Calculated properties

Q: What does a mean-field microkinetic model on rev-vdW-DF2 (worse than guessing on published processes) give for thermal ALD of Ni on Ni(111) from Ni(dmap)2, then CH3CH(CH3)OH (doses: 10 Pa for 2 s then 100 Pa for 10 s, with 5 s purges, dmap: 1-dimethylamino-2-propoxide) (remark: this model missed its lab check; may miss an oxide, with no Hubbard U; the model has no sink for the precursor's carbon, so any that stays limits growth; no growth of Ni, with solid C favoured; that may be false, as this functional puts deposition too far uphill)?
A: The net number of Ni atoms deposited per unit area per cycle at 100 °C is 0.00 atoms/nm².